Simulation summary

Calculations on Cd₃S₂Te (I4̄m2) with PET-OMAD-S (machine-learned potential) yield an elastic constant C44 of 18.86 GPa, a Poisson's ratio (Hill average) of 0.373, a longitudinal speed of sound in a polycrystal of 3.682 km/s, a transverse speed of sound in a polycrystal of 1.655 km/s and an elastic Debye temperature of 183.8 K.

Calculations on Ac₃Si (P6₃/mmc) with PET-OMat-S (machine-learned potential) yield an elastic constant C44 of 20.20 GPa and a Poisson's ratio (Hill average) of 0.409.

Calculations on ScGaN2 (P4/mmm) with PW91 yield an elastic constant C44 of 151.2 GPa.

Calculations on Ni₁₂CdAl₃ (P4/mmm) with PET-OMat-S (machine-learned potential) yield an elastic constant C44 of 106.5 GPa, a Poisson's ratio (Hill average) of 0.318, a longitudinal speed of sound in a polycrystal of 5.803 km/s, a transverse speed of sound in a polycrystal of 3.000 km/s and an elastic Debye temperature of 440.9 K.